Computed values

harmonic transition-state theory on optB88-vdW//rev-vdW-DF2 run on reaction Rh(C2H4)(Cp)* → Rh(C2H4)* + (Cp)* on Rh(211) (remark: the same calculation in rev-vdW-DF2 missed its lab check on barriers; an adsorbate's ring lies on the surface, and has nearly left its metal; no saddle, as the path falls straight to the products) finished: log10(k_f/s⁻¹) at 200 °C = 12.5, log10(k_f/s⁻¹) at 300 °C = 12.6, log10(k_f/s⁻¹) at 400 °C = 12.6
harmonic transition-state theory on RPBE//rev-vdW-DF2 run on reaction Ir(MeCp)(chd)* → Ir(cyclo[CH2CHCHCHCHCH])(MeCp)* + H* on Ir(211) precovered with 7.7 CO per nm², 1.82 nm² cell, chd: 1,3-cyclohexadiene (remark: an adsorbate's ring lies on the surface, and has nearly left its metal; may be too fast, as any rise to the separated fragments isn't counted; the reactant is unbound in this method, so this means little) finished: log10(k_f/s⁻¹) at 200 °C = 12.8, log10(k_f/s⁻¹) at 300 °C = 12.8, log10(k_f/s⁻¹) at 400 °C = 12.8
harmonic transition-state theory on rev-vdW-DF2 run on dissociation of adsorbed N2O into NO* and N* on Ru(0001) bearing 1.3 hexafluoroacetylacetonate per nm², 1.59 nm² cell, hfac: hexafluoroacetylacetonate (remark: this method missed its lab check on clean surfaces' barriers) finished: log10(k_f/s⁻¹) at 200 °C = 12.1, log10(k_f/s⁻¹) at 300 °C = 12.3, log10(k_f/s⁻¹) at 400 °C = 12.4, log10 of the reverse reaction rate per site in s⁻¹ at unit coverages and 300 °C = -8.0, log10 γ (reaction probability per gas-phase collision with the surface, no blocking by the layer, 300 °C) = 0.0